DFT results

* rhombohedral La<sub>2</sub>GaTe(11-20) slab (R-3m), slab thickness = 4.3 Å: r2SCAN E<sub>surf</sub> 0.84 J m-2